compound & symmetry & case & method & remark & result \\
\hline
Ni2Fe2CoPd2 & Pm & - & DFT (r2SCAN) & doubtful: it includes the strain energy of another functional's geometry & enthalpy of mixing ΔH_mix from the R3m end members Ni2Fe2Co3 and Ni2Fe2Pd3 23.51 meV atom⁻¹ \\
CGe6Si3 & No. 8 & - & DFT-PBEsol & doubtful: it relaxed to a cell whose proportions differ from the given one's by over 8% & electronic DOS in a window of about ±0.4 eV centered on the Fermi energy 0.075 states/eV per atom \\
AuLa2P4Pd3 & No. 115 & neutral phosphorus antisite on the gold site (P_Au), supercell size: 40 atoms & rev-vdW-DF2 & - & electronic DOS in a window of about ±0.4 eV centered on the Fermi energy 0.364 states/eV per atom \\
CaCo2In9 & No. 191 & rhodium on the cobalt site (Rh_Co), 1 of 6 replaced & hybrid DFT (HSE06) & - & electronic DOS in a window of about ±0.4 eV centered on the Fermi energy 0.247 states/eV per atom \\
LiS2Sn(10-10) slab & No. 166 & 6.5 Å thick film & DFT (r2SCAN) & - & avg. NN distance rNN 2.455 Å; z_max − z_min of the slab's atomic positions 5.371 Å; smallest interatomic separation 2.342 Å \\
Zn4Hg4TeSSe6 & Pm & - & HISS & - & calculated electronic band gap 0.7 eV \\
AgCl3Mg & No. 11 & neutral silver vacancy (V_Ag), supercell size: 40 atoms & DFT (r2SCAN) & - & largest on-site spin moment 0.090 Bohr magnetons \\
Au4Pd3(010) slab & No. 71 & 5.9 Å thick film & r2SCAN+SOC & - & calculated electronic band gap 0.0 eV \\
Zn7S4Se3 & Cm & Cd substituting for Zn (site 4 of 7), 1 in 14 & r2SCAN+SOC & - & substitution energy E_sub 0.5 eV \\
MnCo2Ge & Fm-3m & Nb substituting for Mn, 1 in 8 & PBEsol+DMFT & - & max. long-lived d moment (PM state) 3.444 Bohr magnetons; largest instantaneous d-shell magnetic moment 3.618 Bohr magnetons \\
V3Ru4Zn & R-3m & (11-20) surface, 10.5 Å film & hybrid DFT (HSE06) & doubtful: it includes the strain energy of another functional's geometry & surface energy γ 2.7 J m⁻² \\
CrF6MgRb(11-20) slab & No. 149 & 5.2 Å thick film & DFT (r2SCAN) & - & largest on-site spin moment 2.442 Bohr magnetons \\
Al5Ni4Ti(101) slab & No. 123 & 11.2 Å thick film & hybrid DFT (HSE06) & - & calculated electronic band gap 0.0 eV \\
BrPoSb & No. 156 & - & PET-MAD-S 1.6+D3(BJ) (machine-learned potential) & - & second-order elastic constant C44 16.74 GPa; νH 0.298 \\
CuMg7O8 & No. 123 & - & vdW-DF3-opt2 & - & electronic DOS in a window of about ±0.4 eV centered on the Fermi energy 0.136 states/eV per atom \\
Bi2Mg2Sr(110) slab & No. 12 & 9.0 Å thick film & PBEsol+D3(BJ) & doubtful: it includes the strain energy of another functional's geometry & surface energy γ 0.7 J m⁻² \\
In2Ni9Sb & No. 123 & neutral indium antisite on the nickel site (In_Ni) (site 4 of 4), pure-element reservoirs, 48-atom supercell & SevenNet-0 (machine-learned potential) & - & formation energy E_f 0.6 eV \\
Pb8SSeTe6 & No. 2 & - & DFT-PBEsol & - & enthalpy of mixing ΔH_mix from the C2/m end members Pb4STe3 and Pb4SeTe3 0.630 meV atom⁻¹ \\
NiO8Pt3 & No. 166 & 2D sheet, 1L & r2SCAN+rVV10 & - & E_f -0.6 eV/atom \\
Au2Cu2Sn(100) slab & No. 127 & 13.8 Å thick film & DFT (LDA) & - & electronic DOS in a window of about ±0.2 eV centered on the Fermi energy 0.334 states/eV per atom \\
NbZn6Zr & No. 123 & magnesium on the zinc site (Mg_Zn) (next to 4 Nb and 8 Zn), 1 of 24 replaced & BEEF-vdW & - & electronic DOS in a window of about ±0.4 eV centered on the Fermi energy 0.566 states/eV per atom \\
Pt2ScY(110) slab & No. 225 & 4.8 Å thick film & DFT (r2SCAN) & doubtful & electronic DOS in a window of about ±0.2 eV centered on the Fermi energy 0.750 states/eV per atom \\
BiCoCuIn(110) slab & No. 26 & 16.1 Å thick film & DFT-PBEsol & - & avg. NN distance rNN 2.546 Å; z_max − z_min of the slab's atomic positions 15.58 Å; smallest interatomic separation 2.285 Å \\
GaSi2Ta5 & No. 69 & cadmium on the gallium site (Cd_Ga), 1 of 4 replaced & r2SCAN+SOC & - & electronic DOS in a window of about ±0.4 eV centered on the Fermi energy 0.259 states/eV per atom \\